Calculated properties

Y2CoIn in P4/mmm was studied in r²SCAN, where its In-site V_zz equals -8.60 ×10²¹ V/m², its η_Q(In) equals 0.00, its magnitude of e²qQ/h at the In site equals 161 MHz and its highest In NQR frequency equals 26.8 MHz.